- VMoS4 (space group No. 164), Va_V^0, simulation box of 48 atoms: PBE+D3(BJ) density of states within about 0.4 eV of the Fermi level 0.285 states/eV per atom, spin polarisation near the Fermi level -10.88 %, net spin moment of the cell 2.891 μB, largest spin moment on one atom 0.598 μB
- body-centered cubic Li: DFT-LDA density of states within about 0.4 eV of the Fermi level 0.495 states/eV per atom
- Ge2SiC (space group No. 156): PBE+D3(BJ) density of states within about 0.4 eV of the Fermi level 0.153 states/eV per atom
- Ti2CSn MAX phase, Pb_Sn, site fraction 1/8: LAK density of states within about 0.4 eV of the Fermi level 0.433 states/eV per atom